Formula  Case  Theory  Remark  Result
Al–CH<sub>3</sub> bond cleavage in Al(acac)(CH<sub>3</sub>)<sub>2</sub>* giving Al(acac)(CH<sub>3</sub>)* + CH<sub>3</sub>* on Mo(111)  acac: acetylacetonate  r2SCAN+rVV10//rev-vdW-DF2  the same calculation in rev-vdW-DF2 missed its lab check  activation energy (E<sub>a</sub>) relative to the adsorbed reactant state 0.79 eV; transition-state level on the energy profile, with the gas-phase reactant as zero -3.21 eV
CCHCHCHC* → CHCHCHC* + C* on Rh(100)  -  rev-vdW-DF2  this method missed its lab check  activation energy (E<sub>a</sub>) relative to the adsorbed reactant state 1.26 eV